Simulation summary

| Formula | Space group | Functional | Mean bond length between the Rb site and its 10 nearest neighbours [Å] |
|---|---|---|---|
| O₈RbS₂V | C2/m | r2SCAN | 3.061 |